Calculated properties

reaction Rh(acac)(cod)* + O* → Rh(CH3C(O)CHC(CH2)O)(cod)* + OH* on Rh(111) precovered with 5.1 O per nm², 1.57 nm² cell, acac: acetylacetonate, cod: 1,5-cyclooctadiene / harmonic transition-state theory on r2SCAN+rVV10//rev-vdW-DF2 (remark: the same calculation in rev-vdW-DF2 missed its lab check on clean surfaces' barriers; the slab's lower magnetic state isn't used; may be too fast, as any rise to the separated fragments isn't counted) / log10 k_fwd (s⁻¹ per site, unit coverages) at 200 °C 6.1 / log10 k_fwd (s⁻¹ per site, unit coverages) at 300 °C 7.2 / log10 k_fwd (s⁻¹ per site, unit coverages) at 400 °C 8.1